DFT results

CaSrF4 (space group R-3m) by PW91 => one-third of the trace of the high-frequency dielectric tensor 2.271, n_avg (long-wavelength limit, mean over directions) 1.507, optical birefringence (extraordinary minus ordinary) 0.000
layered CoLiO2 (space group R-3m), +1.5% uniaxial strain along [0001] by DFT (PBEsol) (remark: doubtful) => one-third of the trace of the high-frequency dielectric tensor 8.758, n_avg (long-wavelength limit, mean over directions) 2.959
AlScN2 (space group P3m1), +3% biaxial strain in the (0001) plane by DFT (PBEsol) => one-third of the trace of the high-frequency dielectric tensor 6.050
Sb2Se3 (space group Pnma) by PBE+D3(BJ) (remark: doubtful) => one-third of the trace of the high-frequency dielectric tensor 22.33, n_avg (long-wavelength limit, mean over directions) 4.726 [expt.: electronic permittivity 13.7 (Sb2S3 type, single crystal, in the basal plane, 300 K, infrared reflectivity), refractive index 4.05 (at 1550 nm, crystalline state, ellipsometry)]